DFT results

[r²SCAN] ZnVTi2N (P4/mmm): density of states at the Fermi energy = 0.28 per eV per atom
[r²SCAN] NiMg4Sr (Pmma): density of states at the Fermi energy = 0.58 per eV per atom
[r2SCAN+rVV10] GaNiSrBa (R3m): density of states at the Fermi energy = 1.17 per eV per atom
[r²SCAN] NiRh4CuIn2 (P4/mmm): density of states at the Fermi energy = 0.47 per eV per atom